tetragonal yttrium oxide fluoride, +3% [110]/[001] shear strain by GGA-PBEsol (remark: doubtful: the differences between the cells may be largely numerical noise or rounding) -> total (electronic + ionic) dielectric constant 14.8
CdScSbTe (R3m, no. 160) by HSE -> ΔH_f -0.64 eV per atom
CuSi (Immm, no. 71) by r2SCAN+rVV10 -> average volume per atom 13.7 A^3/atom
CaCuGa₂Ge (I4mm, no. 107) by GGA-PBEsol (remark: without LO-TO splitting) -> top zone-centre optical mode 248 cm^-1
Co₂Fe₇ (P3̄1m, no. 162) by DFT-LDA -> density of electronic states g(E) within roughly 0.2 eV on either side of the Fermi level 1.607 states/eV per atom
CaIrRuGe₂ (I4̄m2, no. 119) by r²SCAN -> density of electronic states g(E) within roughly 0.2 eV on either side of the Fermi level 0.458 states/eV per atom
CsRbNaAlH₆ (F4̄3m, no. 216), (001) plane strained biaxially by -0.5% by r²SCAN -> lowest optical phonon frequency at Γ (imaginary shown as negative) 86.15 cm^-1, ε_∞ (isotropic average) 3.290, directionally averaged long-wavelength refractive index 1.814, linear birefringence (e-ray index minus o-ray index) 0.003
Ta₃Ti₃Ge₂Si (P6̄2m, no. 189), in the Zr₃Ti₃Ge₂Si lattice by r²SCAN (remark: doubtful) -> resistivity ρ at 300 K 220.9 uOhm cm